[PBE+D3(BJ)] red mercury diiodide, +2.4% biaxial strain in the (001) plane (remark: without LO-TO splitting): highest-frequency Γ mode without LO–TO splitting = 126 cm⁻¹ [measured: unstrained HgI2 (red, P42/nmc): highest zone-centre phonon 144 cm⁻¹ (single crystal, B1g mode; some weaker modes not observed, Raman)]
[LDA] GaAlSe3 [R32, No. 155] (remark: without LO-TO splitting): highest-frequency Γ mode without LO–TO splitting = 320 cm⁻¹